Cd₂HgSSe₂ (P3̄m1); PET-OMAD-S (machine-learned potential) (remark: without LO-TO splitting); highest optical phonon frequency at Γ 206 1/cm
Sr₂RhZnN (P4/mmm); MS0; cell volume per atom 22.3 Å³ per atom